First-principles data

Task: estimate the DD-RSH-CAM result for the point defect Mg_i in Mg3O4Zn (P-43m, cubic) (remark: further charges may be stable).
Answer: ε(2+/1+) − Ev 5.60 eV and Ec − ε(2+/1+) 0.89 eV

Q: What does DFT (r2SCAN) give for the (110) surface of Ag2ZrF6 (P42/mnm) (ending in F over 2 F)?
A: The E_surf is 0.2 J/m2.

Task: estimate the r2SCAN+rVV10 with HSE06 band edges result for O vacancy in β-PbO (Pbcm) (in the growth that favours it most) (remark: further charges may be stable).
Answer: formation energy at the VBM for charge state +2 -2.73 eV, formation energy at the VBM for charge state +1 -0.79 eV, formation energy at the VBM for charge state 0 1.09 eV, formation energy at the VBM for charge state -1 4.47 eV, formation energy at the VBM for charge state -2 7.23 eV and formation energy at the VBM for charge state -3 10.27 eV

Task: estimate the r2SCAN with HSE06 band edges result for vanadium on the Ca site in calcium metavanadate (C2/m, monoclinic).
Answer: ZPL (e⁻ capture at q = +2) 2.41 eV, dFC (electron capture, initial charge state +2) 0.53 eV, avg. phonon energy (e⁻ capture at q = +2) 71 meV, lower limit on the Huang–Rhys factor for electron capture by a center of charge +2 7.5, classical barrier height Eb for radiationless electron capture at defect charge +2 1.67 eV and luminescence band maximum for radiative capture of an electron by the defect with charge +2 1.88 eV